{"formula": "ScIn2Al3N6", "sg": "P3m1, trigonal", "xc": "DFT-PBE", "volume [Å³ per atom]": 13.0}
{"formula": "PdNi2", "sg": "P-3m1, trigonal", "xc": "MEAM (force field)", "elastic constant C44 [GPa]": 64.18, "Poisson's ratio (Hill average)": 0.329, "longitudinal speed of sound in a polycrystal [km/s]": 5.343, "transverse speed of sound in a polycrystal [km/s]": 2.695, "elastic Debye temperature [K]": 387.9}
{"formula": "HgMg3S2Te2", "sg": "P3m1, trigonal", "case": "(11-20)-oriented surface, 6.5 Å slab", "xc": "WC", "ionization potential [eV]": 5.55}
{"formula": "LiSc3", "sg": "Pm-3m", "xc": "DFT-PBEsol", "formation energy [eV per atom]": 0.23}